Simulation summary

crystal, space group, system, functional, remark, result, expt.
orthorhombic Cu2ZnSiSe4, No. 31, "Sb incorporated on the Zn sublattice, substitution level 1/4", r2SCAN, -, calculated maximum gap around the Fermi energy 0.443 eV; calculated occupied-unoccupied gap 0.443 eV, "undoped Cu2ZnSiSe4 (wurtz-stannite, Pmn21): band gap 2.2 eV (300 K, indirect)"
trigonal WMoSe3Te, No. 164, -, rev-vdW-DF2, -, formation energy -0.47 eV atom⁻¹, -
Ir7Ni, Fm-3m, "Pt substituting for Ni, 1 in 4", HSE06, doubtful, net spin magnetisation per cell 9.412 μ_B; maximum site-projected spin moment 1.323 μ_B, -
Cu2HgGeS3Se, Cm, "(010) surface, 7.8 Å film", HSE06, -, avg. NN distance rNN 2.265 Å; film thickness (nucleus to nucleus) 7.944 Å; shortest interatomic distance d_min 2.148 Å, -
MgRu2Ge2, I4/mmm, -, SOGGA, -, density of states within about 0.4 eV of the Fermi energy 0.389 states/eV per atom, -
orthorhombic RhAg2Au6, No. 71, -, PET-OMat-S (machine-learned potential), -, bulk elastic modulus 132 GPa, -
monoclinic Sr3Ag8In3, No. 12, "Sn incorporated on the In sublattice (next to 6 Ag and 2 In), substitution level 1/6", r2SCAN, -, density of states within about 0.4 eV of the Fermi energy 0.432 states/eV per atom, -
(001) orthorhombic Nb8Pd surface, No. 69, slab thickness = 20.6 Å, HSE06, -, WF 4.61 eV, -